Simulation summary

| Crystal | Symmetry | Method | Remark | Lowest q = 0 optical phonon frequency ν_opt (minus sign if imaginary) [cm-1] |
|---|---|---|---|---|
| Mn5S4Se | Cm | SevenNet-0 (machine-learned potential) | not the ground state | 56.78 |